Computed values

When the (11-20) surface of AgCrTe2 in R-3m (3.9 Å film) is calculated with MGGAC, the spin polarisation in the vicinity of the Fermi level is 100 % and the largest single-site spin moment (m_max) is 3.507 Bohr magnetons.
We ran r2SCAN on platinum substituting for iridium in CoIrZnZr in F-43m (1 out of 8) and found that its spin polarisation in the vicinity of the Fermi level is -8.34 % and its largest single-site spin moment (m_max) is 1.108 Bohr magnetons.
We ran AM05 on cobalt substituting for nickel in Al2NiO4 in Fd-3m (Co doping level: 25%) and found that its spin polarisation in the vicinity of the Fermi level is -99.86 %, its total spin moment ms of the cell is 9 Bohr magnetons and its largest single-site spin moment (m_max) is 2.644 Bohr magnetons.
When GdH3 in P-3c1 is calculated with WC (remark: doubtful), the spin polarisation in the vicinity of the Fermi level is 0.74 %.
When In substituting for Sn in Fe3SnC in Pm-3m (1 in 8) is calculated with SCAN+rVV10, the spin polarisation in the vicinity of the Fermi level is -34.74 % and the largest single-site spin moment (m_max) is 1.906 Bohr magnetons.
When the (110) face of Co4MnPd in P2/m (4.4 Å thick film) is calculated with r2SCAN (remark: doubtful), the spin polarisation in the vicinity of the Fermi level is -57.76 %.
We ran r2SCAN on tin substituting for aluminum in AlFe2W in P4/mmm (1 out of 8) (remark: doubtful) and found that its spin polarisation in the vicinity of the Fermi level is 0.19 %, its total spin moment ms of the cell is 0.467 Bohr magnetons and its largest single-site spin moment (m_max) is 2.202 Bohr magnetons.
When iron substituting for cobalt (next to 8 Co, 2 Mo and 2 Ti) in Co6MoTi in P4/mmm (1 out of 24) is calculated with r2SCAN, the spin polarisation in the vicinity of the Fermi level is -61.78 % and the largest single-site spin moment (m_max) is 2.302 Bohr magnetons.
We ran HISS on a film with its surfaces parallel to the (110) planes of FeMn4Ni4Pt (thickness ≈ 9 Å, indices referred to the ordered cell, Pd substituted for the outermost Mn) (remark: doubtful) and found that its spin polarisation in the vicinity of the Fermi level is 23.93 %.
When the (100) face of MnRbSe2 in I-4m2 (5.9 Å thick film) is calculated with r2SCAN, the spin polarisation in the vicinity of the Fermi level is 100 % and the largest single-site spin moment (m_max) is 4.271 Bohr magnetons.
When the (110) face of GaMnRh2 in Fm-3m (6.3 Å thick film) is calculated with PBEsol (remark: doubtful), the spin polarisation in the vicinity of the Fermi level is 36.23 %.
We ran PBEsol on the (11-20) face of Cd2Dy in P6/mmm (7.4 Å thick film) and found that its spin polarisation in the vicinity of the Fermi level is -66.90 % and its largest single-site spin moment (m_max) is 4.695 Bohr magnetons.